First-principles data

Crystal, Functional, Remark, Ec − EF at the interface [eV], EF − Ev at the interface [eV]
CsCl-type TmTl(110)/tetragonal La2O2Te(103), r2SCAN+rVV10 with HSE06 band edges, this method failed a lab check: a barrier's change between two metals on one substrate; 4f levels left out, 1.01, 1.61